{"formula": "In3Se", "sg": "No. 44", "xc": "PBEsol+SOC", "density of states within about 0.2 eV of the Fermi level [states/eV per atom]": 0.335, "mean Fermi velocity [10⁵ m/s]": 8.613}
{"formula": "MnP-type iridium monosilicide", "sg": "No. 62", "xc": "DFT (PBEsol)", "theoretical band gap [eV]": 0.00}